Computed values

rock salt magnesium monoxide, interstitial hydrogen atom (H_i), q = +1, defect density 1×10²⁰ cm⁻³, without phonon-carrier scattering by PBEsol (partly with r²SCAN force constants) + T-matrix and Boltzmann transport (remark: the same calculation in r2SCAN missed its lab check on dopants that give free carriers; the defect's scattering is probably a little low) -> average phonon-defect scattering rate at 2 THz due to force-constant changes only 1.6 ns⁻¹, average phonon-defect scattering rate at 3 THz due to force-constant changes only 9.7 ns⁻¹, average phonon-defect scattering rate at 4 THz due to force-constant changes only 38 ns⁻¹, average phonon-defect scattering rate at 6 THz due to force-constant changes only 120 ns⁻¹, average phonon-defect scattering rate at 8 THz due to force-constant changes only 85 ns⁻¹, average phonon-defect scattering rate at 12 THz due to force-constant changes only 130 ns⁻¹
3C-carborundum, substitutional lead impurity at the carbon site (PbC), N_defect = 1E+20 cm-3, zero defect charge by HSE06 (partly with r²SCAN force constants) + T-matrix and Boltzmann transport (remark: the same calculation in r2SCAN missed its lab check) -> average phonon-defect scattering rate at 2 THz due to force-constant changes only 0.11 ns⁻¹, average phonon-defect scattering rate at 3 THz due to force-constant changes only 0.64 ns⁻¹, average phonon-defect scattering rate at 4 THz due to force-constant changes only 2.6 ns⁻¹, average phonon-defect scattering rate at 6 THz due to force-constant changes only 29 ns⁻¹, average phonon-defect scattering rate at 8 THz due to force-constant changes only 200 ns⁻¹, average phonon-defect scattering rate at 12 THz due to force-constant changes only 110 ns⁻¹